Within r2SCAN+rVV10+SOC, the Pb₂SnSTe₂ (11-20) surface (P3m1, no. 156) (8.8 Å thick layer) is found to have a calculated Eg^dir of 0.985 eV. the Ga₄NP₂As (11-20) surface (P3m1, no. 156) (3.7 Å thick layer) was studied in DFT (LDA), where its calculated Eg^dir equals 2.229 eV. Pb₂SeO₄F₂ (C2/c, no. 15) was studied in r2SCAN+rVV10, where its calculated Eg^dir equals 3.881 eV. Within hybrid DFT (HSE06), the (100) surface of YInO3 (Pnma) (11.6 Å film) is found to have a calculated Eg^dir of 3.446 eV. Within TASK, the cadmium monoxide (0001) surface (P6₃/mmc, no. 194) (11.8 Å thick layer) is found to have a calculated Eg^dir of 1.485 eV. In experiments on bulk CdO (rock salt, Fm-3m), the smallest direct gap is 2.3 eV. CaSb (R3m, no. 160) was studied in HISS, where its calculated Eg^dir equals 0.231 eV. AgCdAlTe₃ (Cm, no. 8) was studied in hybrid DFT (HSE06), where its calculated Eg^dir equals 1.297 eV. The (110) surface of B2CS (I-42d) (10.2 Å film) was studied in hybrid DFT (HSE06), where its calculated Eg^dir equals 1.966 eV.